Simulation summary

| Compound | Method | Interfacial energy [J m⁻²] |
|---|---|---|
| TiCr2 on InAs(001) | DFT (r2SCAN) | 0.22 |